Crystal	Space group	Case	Method	Remark	Result
AsP$_{4}$TaO$_{10}$	No. 7	-	PBE	doubtful	hole eff. mass (directional harmonic avg.) 1.873 mₑ
SnScSbTe4	-	sheet	HSE06	doubtful: the step to a band edge, which was taken from another method's bands, may not hold here	VBM depth below vacuum 4.30 eV